First-principles data

DFT (PBEsol) predicts that the band of the O-H stretch of hydrogen-bonded OH bonded to Si (the highest in wavenumber of 4 such; one mode per cell) at the reacting site before the step Si-O-H* + HfCl4 → Si-O-HfCl3* + HCl (earlier: SiCl4 binds at O-H and loses Cl as HCl, then H2O replaces the grafted group's Cl with OH, releasing HCl (three times)) on α-cristobalite SiO2(101) with 4.9 single silanols per nm² (1.6 nm² cell) (remark: not checked against measurements; rough, from few k-points) has an infrared intensity (per cell, summed over both in-plane directions) of 470 km/mol.